Crystal; Space group; Theory; Result
Sn3GeS2Se6; Pm, No. 6; r²SCAN+D3(BJ); "average distance between Sn and its 6 nearest neighbours 2.662 Å; average distance between Ge and its 6 nearest neighbours 2.571 Å"
SnWPt2S4Se4; C2/m; r²SCAN+rVV10; "average distance between Sn and its 6 nearest neighbours 2.627 Å; average distance between W and its 6 nearest neighbours 2.432 Å"
Pt2Sn2S7Te; Cm, No. 8; r2SCAN; average distance between Sn and its 6 nearest neighbours 2.602 Å